Simulation summary

formula; case; method; remark; onset of the O K-edge absorption (where the cross-section reaches 0.25 Mb) [eV]; centroid of the O K-edge absorption (over 528 to 548 eV) [eV]; peak energy of the O K-edge absorption (1st of 5 peaks) [eV]; peak energy of the O K-edge absorption (2nd of 5 peaks) [eV]; peak energy of the O K-edge absorption (3rd of 5 peaks) [eV]; peak energy of the O K-edge absorption (4th of 5 peaks) [eV]
low-density a-InGaZnO₄ (ρ = 4.75 g/cm³); O atom (neighbours Zn at 1.87 Å (which has 3 O), In at 2.09 Å (5 O), In at 2.10 Å (5 O)), defect-free, quenched sample 4, 1 eV broadening, energy scale calibrated to ZnO's measured peak; r²SCAN with half a core hole; "such values missed their lab check; a learned potential made the glass"; 531.06; 538.56; 532.4; 534.1; 536.3; 539.2